- YCuS2 (space group P3m1), (11-20) surface, 3.9 Å film: r2SCAN surface energy γ 0.63 J m⁻²
- (100) YTi$_2$Rh$_2$ surface (space group #139), 6.3 Å slab: r2SCAN+SOC WF 3.83 eV